In(101) on a N-terminated TaN(101̄2) (tungsten carbide type) substrate | r2SCAN+rVV10 | interfacial cleavage energy: 1.24 J/m^2 | work of adhesion (capped at twice the metal surface energy): 1.03 J/m^2 | angle of contact: 0 degrees | separation between the metal and substrate slabs: 1.72 angstrom
Sc₂O₂S(0001)/CdTe(111)B interface | r2SCAN+rVV10 | work of separation (WoS): 0.420 J/m^2 | shortest interatomic distance across the interface: 2.21 angstrom | interface dipole potential: -0.393 eV
PdSi(111)/V₂O₅(001) interface | r2SCAN+rVV10 (remark: this method failed a lab check: work of separation) | work of separation (WoS): 1.71 J/m^2
YCo₅(112̄1)/HfB₂(101̄1) interface | r2SCAN+rVV10 | work of separation (WoS): 4.02 J/m^2 | shortest interatomic distance across the interface: 2.02 angstrom | work function of YCo₅ minus that of HfB₂: -0.171 eV
P213 PdGa(110) on Fm-3m Cu(110), fit 3 | r2SCAN+rVV10 | work of separation (WoS): 3.08 J/m^2 | shortest interatomic distance across the interface: 2.38 angstrom | work function of PdGa minus that of Cu: 0.254 eV
SnTe(100)/TiO₂(100) (P4₂/mnm) interface | r2SCAN+rVV10 | work of separation (WoS): 0.470 J/m^2 | shortest interatomic distance across the interface: 2.37 angstrom | interface dipole potential: -0.860 eV
Lu(0001)/Sc₂Si₂O₇(110) interface | r2SCAN+rVV10 (remark: this method failed a lab check: work of separation) | work of separation (WoS): 1.58 J/m^2
BaSe(100)/Sr₄P₂O(001) interface, coincidence cell 2 | r2SCAN+rVV10 | work of separation (WoS): 0.464 J/m^2 | shortest interatomic distance across the interface: 3.07 angstrom | interface dipole potential: -0.118 eV
SrZnF₄(112)/MnS(100) interface | r2SCAN+rVV10 | work of separation (WoS): 0.870 J/m^2 | shortest interatomic distance across the interface: 1.99 angstrom | interface dipole potential: 0.290 eV
VNi₃(112)/MoSi₂(101) interface | r2SCAN+rVV10 | work of separation (WoS): 4.57 J/m^2 | shortest interatomic distance across the interface: 2.14 angstrom | work function of VNi₃ minus that of MoSi₂: 0.135 eV
YPd₃(110)/LaLuO₃(100) interface | r2SCAN+rVV10 (remark: this method failed a lab check: work of separation) | work of separation (WoS): 2.22 J/m^2
P63/mmc ZrNi3(10-10) on P4/nmm BaZrN2(001) | r2SCAN+rVV10 (remark: this method failed a lab check: work of separation) | work of separation (WoS): 2.13 J/m^2
P63/mmc InSe(0001) on Fm-3m CaS(100) | r2SCAN+rVV10 | work of separation (WoS): 0.270 J/m^2 | shortest interatomic distance across the interface: 3.43 angstrom | interface dipole potential: 0.172 eV
Xe(100)/BaCeO₃(010) interface | r2SCAN+rVV10 | work of separation (WoS): 0.236 J/m^2 | shortest interatomic distance across the interface: 3.59 angstrom | interface dipole potential: 0.357 eV
In(110)/c-BN(110) interface | r2SCAN+rVV10 (remark: this method failed a lab check: work of separation) | work of separation (WoS): 0.397 J/m^2
Pm-3m KMnF3(100) on P4/nmm BiOI(001) | r2SCAN+rVV10 | work of separation (WoS): 0.351 J/m^2 | shortest interatomic distance across the interface: 2.96 angstrom | interface dipole potential: -0.585 eV
NdSe(100)/TiN(100) interface | r2SCAN+rVV10 | work of separation (WoS): 1.25 J/m^2 | shortest interatomic distance across the interface: 2.56 angstrom | work function of NdSe minus that of TiN: -0.185 eV
AlN(101̄0)/hexagonal Si₃N₄(112̄0) interface | r2SCAN+rVV10 | work of separation (WoS): 1.93 J/m^2 | shortest interatomic distance across the interface: 1.54 angstrom | interface dipole potential: -2.75 eV
SiC(110) (F4̄3m)/Ca₂Ta₂O₇(110) interface | r2SCAN+rVV10 | work of separation (WoS): 1.29 J/m^2 | shortest interatomic distance across the interface: 1.67 angstrom | interface dipole potential: 1.46 eV
P63/mmc WS2(0001) on I4/mmm Sr3Ti2O7(001), fit 2 | r2SCAN+rVV10 | work of separation (WoS): 0.440 J/m^2 | shortest interatomic distance across the interface: 3.17 angstrom | interface dipole potential: 0.521 eV
Ru(0001)/rhombohedral InSe(0001) interface | r2SCAN+rVV10 (remark: this method failed a lab check: work of separation) | work of separation (WoS): 1.11 J/m^2
InGaO₃(112̄0)/FeAs₂(101) interface | r2SCAN+rVV10 | work of separation (WoS): 1.43 J/m^2 | shortest interatomic distance across the interface: 1.83 angstrom | interface dipole potential: -0.894 eV
C2/m ZnV2O6(001) on C2/c BiVO4(110) | r2SCAN+rVV10 | work of separation (WoS): 0.777 J/m^2 | shortest interatomic distance across the interface: 1.94 angstrom | interface dipole potential: 1.09 eV
Fd-3m ZrW2(100) on Fdd2 TiP2S6(100) | r2SCAN+rVV10 (remark: this method failed a lab check: work of separation) | work of separation (WoS): 3.90 J/m^2